{"formula": "otherwise bare Si(001)-2×1", "case": "reaction SnCl3* → SnCl2* + Cl* (decomposition of an adsorbed fragment; the group's Cl moves to a surface Si atom that is three or more bonds from its site, and its Sn atom bonds to a surface Si atom that is three or more bonds from its site) at neighbouring atoms of two dimers in one row (Si-SnCl3 and Si-Cl), 2.36 nm² cell", "xc": "rev-vdW-DF2//r²SCAN+rVV10", "remark": "not checked against measurements; a state with two lone dangling bonds may have a lower, spin-polarized form; the surface rearranged as it relaxed", "energy of reaction [eV]": -0.05}
{"formula": "dissociation of adsorbed CH3OH to adsorbed CH3 and OH on the Ir(111) surface with CO preadsorbed at a coverage of 7.8 nm⁻²", "case": "1.03 nm² cell", "xc": "optB88-vdW//rev-vdW-DF2", "remark": "not checked against measurements; the layer rearranges into a higher form than its reference, and a lower one may exist", "energy of reaction with all species adsorbed separately [eV]": 0.36}
{"formula": "the reaction Si3H8* → SiH3SiH2* + SiH3* on Si/Ti-terminated Ti5Si3(0001)", "xc": "optB88-vdW//rev-vdW-DF2", "remark": "not checked against measurements; the program warned about an electronic state", "energy of reaction with all species adsorbed separately [eV]": -2.00}
{"formula": "the reaction NH3* → NH2* + H* on Al/Ru-terminated RuAl(110)", "xc": "RPBE//rev-vdW-DF2", "remark": "not checked against measurements", "energy of reaction with all species adsorbed separately [eV]": -0.06}